crystal & space group & case & functional & unit-cell parameter a [Å] & lattice constant c [Å] & average nearest-neighbor distance at the 6-coordinate dopant site [Å] & change in cell volume per atom [%] \\
\hline
Mo2SSeTe2 & P3m1, No. 156 & iron substitutional on molybdenum (Fe_Mo) (next to 6 Te), 1 in 8 & r2SCAN+rVV10 & 3.379 & 13.48 & 2.649 & -0.382 \\